Computed values

Co₅Ge (P2/m, #10) by DFT-r2SCAN → a-axis lattice constant 3.594 Å, b 3.607 Å, unit-cell parameter c 5.534 Å, D_calc 8.986 g/cm³, mean nearest-neighbor separation 2.470 Å, mean bond length at the Ge site for 12-fold coordination 2.543 Å